Calculated properties

formula & space group & system & functional & remark & result \\
\hline
single Cs atom on a pristine 2D InSe sheet, one monolayer thick and freestanding & - & - & RPBE on r2SCAN+rVV10 geometries & the same calculation in r2SCAN+rVV10 missed its lab check; may not be converged & binding energy at the most stable site, relative to the free atom (positive = bound) 1.41 eV; ΔETS for atom permeation, referenced to the gas-phase atom 1.52 eV \\
single Ga atom on freestanding InSe monolayer with one Se vacancy in the top Se layer & - & - & rev-vdW-DF2 on r2SCAN+rVV10 geometries & the same calculation in r2SCAN+rVV10 missed its lab check; a lower state that displaces an atom of the sheet isn't counted & binding energy at the most stable site, relative to the free atom (positive = bound) 1.70 eV; energy change from an adatom on the pristine sheet to the most stable site -0.35 eV \\
molybdenum (Mo) & No. 229 & Si_Mo-H_i pair, supercell with 108 lattice sites & PBEsol on rescaled r2SCAN geometries & not checked against measurements & binding energy Eb in the most energetically favorable arrangement identified (positive values indicate attraction) 0.043 eV \\
ruthenium metal (Ru) & No. 194 & W_Ru-H_i pair, supercell with 96 lattice sites & PBEsol on rescaled r2SCAN geometries & not checked against measurements & binding energy Eb in the most energetically favorable arrangement identified (positive values indicate attraction) 0.022 eV \\
one Sr atom on free-standing monolayer 1H-MoS2 with a 21.8° tilt boundary of pentagons and heptagons, with S-S bonds & - & - & r2SCAN+rVV10 & this method missed its lab check & binding energy at the most stable site, relative to the free atom (positive = bound) 4.40 eV; ΔETS for atom permeation, referenced to the gas-phase atom 0.35 eV; most favourable site energy per Sr atom relative to bulk Sr -2.42 eV; formation energy of the pass-through transition state, referenced to bulk Sr 2.33 eV; energy change from an adatom on the pristine sheet to the most stable site -2.64 eV; energy of the penetration transition state referenced to the adatom on the pristine sheet 2.11 eV \\
h-BN monolayer (free-standing) with a four-atom hole from one N and its three neighbours, 6 rim atoms each holding one H, plus one Br atom & - & - & rev-vdW-DF2 on r2SCAN+rVV10 geometries & barely checked against measurements & binding energy at the most stable site (relative to the free atom, positive if bound) 0.80 eV; relative energy at the most stable site, ½ Br2 reference 0.44 eV; deepest-site energy with respect to the adsorbed atom on the undefected layer -0.21 eV \\
one Cs atom on free-standing monolayer 1H-WS2 with O in place of one S of the upper face & - & - & r2SCAN+rVV10 & this method missed its lab check & binding energy at the most stable site, relative to the free atom (positive = bound) 2.22 eV; ΔETS for atom permeation, referenced to the gas-phase atom 12.45 eV; most favourable site energy per Cs atom relative to bulk Cs -1.44 eV; formation energy of the pass-through transition state, referenced to bulk Cs 13.23 eV; energy change from an adatom on the pristine sheet to the most stable site -0.52 eV; energy of the penetration transition state referenced to the adatom on the pristine sheet 14.14 eV \\
Al & Fm-3m & Cu-S pair (Cu on Al's site and S off-centre on a vacant Al site), 108-site supercell, 4.34 Å apart, on lattice sites 3.99 Å apart, sharing no host neighbours, S beside 3 Al & PBEsol on rescaled r2SCAN geometries & the same calculation in r2SCAN missed its lab check on indium's pairs in Cu and Ag; may include binding to the vacancy beside S; may not be converged with the k-mesh & binding energy of the complex (positive if association is favoured) 0.002 eV \\
rhodium metal (Rh) & No. 225 & Ti_Rh-H_i pair, supercell with 108 lattice sites & PBEsol on rescaled r2SCAN geometries & not checked against measurements & binding energy Eb in the most energetically favorable arrangement identified (positive values indicate attraction) 0.045 eV \\
isolated Sr atom on defective free-standing ML 1H-NbS2 (one V_S, upper S sublayer) & - & - & r2SCAN+rVV10 on rev-vdW-DF2 geometries & this method missed its lab check; noisy, as this method makes the sheet falsely magnetic; a site away from the opening is lower & binding energy at the most stable site, relative to the free atom (positive = bound) 5.03 eV; energy change from an adatom on the pristine sheet to the most stable site 0.29 eV \\
individual Cd atom on a free-standing 1H-MoSe2 membrane with a hole of one Mo atom and the six Se atoms bonded to it & - & - & RPBE on r2SCAN+rVV10 geometries & the same calculation in r2SCAN+rVV10 missed its lab check; the empty opening is metastable & binding energy at the most stable site, relative to the free atom (positive = bound) 2.58 eV; energy change from an adatom on the pristine sheet to the most stable site -2.73 eV \\
copper dialuminide (CuAl2) & No. 140 & Mn_Cu-H_i pair, θ-phase, 96 lattice sites per supercell, pair distance 4.38 Å, sharing no host neighbours, H sitting next to 2 Al atoms & DFT-r2SCAN & not checked against measurements; the functionals find different magnetic states & binding energy of the complex (positive if association is favoured) -0.005 eV \\
NiAl & Pm-3m & Ti-O pair (Ti on Al's site and O off-centre on a vacant Ni site), CsCl type structure, 108-site supercell, 1.97 Å apart, on lattice sites 2.48 Å apart, sharing 3 host neighbours, O beside 3 Al and 1 Ni & PBEsol on rescaled r2SCAN geometries & not checked against measurements; may include binding to the vacancy beside O & binding energy of the complex (positive if association is favoured) 0.525 eV \\
single V atom on freestanding GaSe monolayer with one Se vacancy in the top Se layer & - & - & RPBE on r2SCAN+rVV10 geometries & the same calculation in r2SCAN+rVV10 missed its lab check & binding energy at the most stable site, relative to the free atom (positive = bound) 4.03 eV; ΔETS for atom permeation, referenced to the gas-phase atom -1.48 eV; energy change from an adatom on the pristine sheet to the most stable site -3.20 eV; energy of the penetration transition state referenced to the adatom on the pristine sheet -0.65 eV \\
one O atom on free-standing monolayer h-BN with a six-atom hole (one ring) & - & - & RPBE-D3(0) on r2SCAN+rVV10 geometries & barely checked against measurements & binding energy at the most stable site (relative to the free atom, positive if bound) 5.53 eV; relative energy at the most stable site, ½ O2 reference -2.64 eV; deepest-site energy with respect to the adsorbed atom on the undefected layer -3.92 eV \\
Ir & Fm-3m & Cu-O pair (Cu on Ir's site and O off-centre on a vacant Ir site), 108-site supercell, 3.34 Å apart, on lattice sites 3.85 Å apart, sharing 2 host neighbours, O beside 3 Ir & DFT-r2SCAN & this method missed its lab check on indium's pairs in Cu and Ag; may include binding to the vacancy beside O & binding energy of the complex (positive if association is favoured) -0.018 eV \\
one Cd adatom on unsupported graphene with a divacancy whose 4 edge carbons are replaced in alternation by N and O & - & - & rev-vdW-DF2 on r2SCAN+rVV10 geometries & the same calculation in r2SCAN+rVV10 missed its lab check; may not be converged & binding energy at the most stable site, relative to the free atom (positive = bound) -0.30 eV; ΔETS for atom permeation, referenced to the gas-phase atom 1.63 eV; energy change from an adatom on the pristine sheet to the most stable site 0.44 eV; energy of the penetration transition state referenced to the adatom on the pristine sheet 1.77 eV \\
single Sc atom on freestanding 1H-phase MoTe2 monolayer with two Te vacancies on opposite faces at nearest sites & - & - & rev-vdW-DF2 on r2SCAN+rVV10 geometries & the same calculation in r2SCAN+rVV10 missed its lab check; at its deepest site the atom has taken the place of one Mo, which it pushed off & binding energy at the most stable site, relative to the free atom (positive = bound) 4.52 eV; energy change from an adatom on the pristine sheet to the most stable site -2.81 eV \\
ruthenium aluminide (RuAl) & No. 221 & Ti_Al-N_i pair, CsCl structure type, 108-site supercell model, r = 3.41 Å, 2 common host neighbors, N next to 2 Al and 4 Ru & DFT-r2SCAN & not checked against measurements & binding energy of the complex (positive if association is favoured) -0.052 eV \\
nickel monosilicide (NiSi) & No. 62 & N_Ni–O_Ni defect pair, with both N and O off-center,, MnP-type structure, 96-site supercell & RPBE on rescaled r2SCAN geometries & not checked against measurements; may include binding to the vacancies beside the guests; the two sharing one site, which wasn't tried, may be lower; the interaction reaches far, so further shells and periodic images may matter & binding energy Eb in the most energetically favorable arrangement identified (positive values indicate attraction) 1.590 eV \\
copper (Cu) & No. 225 & Co_Cu-B_i pair, 108-site supercell, pair separation 1.83 Å, 4 common host neighbors, B coordinated by 5 Cu & RPBE on rescaled r2SCAN geometries & not checked against measurements; the lone B has another site of nearly the same energy; the functionals find different magnetic states & binding energy of the complex (positive if association is favoured) 0.682 eV \\
one Sc atom on free-standing monolayer h-BN with a four-atom hole (one N and its three neighbours) whose 6 rim atoms each carry one H & - & - & rev-vdW-DF2 on r2SCAN+rVV10 geometries & the same calculation in r2SCAN+rVV10 missed its lab check; a lower state that displaces an atom of the sheet isn't counted & binding energy at the most stable site, relative to the free atom (positive = bound) 0.59 eV; energy change from an adatom on the pristine sheet to the most stable site -0.06 eV \\
one H atom on free-standing graphene with a divacancy whose 4 rim atoms are replaced by N and O in turn & - & - & HSE06-D3(BJ) on r2SCAN+rVV10 geometries & barely checked against measurements & binding energy at the most stable site (relative to the free atom, positive if bound) 3.17 eV; relative energy at the most stable site, ½ H2 reference -0.91 eV; deepest-site energy with respect to the adsorbed atom on the undefected layer -2.39 eV \\
lone cesium atom on a free-standing one-layer 1T-HfS2 membrane with one missing S atom in the top face & - & - & HSE06+rVV10 on r2SCAN+rVV10 geometries & the same calculation in r2SCAN+rVV10 missed its lab check & binding energy at the most stable site, relative to the free atom (positive = bound) 2.83 eV; energy change from an adatom on the pristine sheet to the most stable site 0.06 eV \\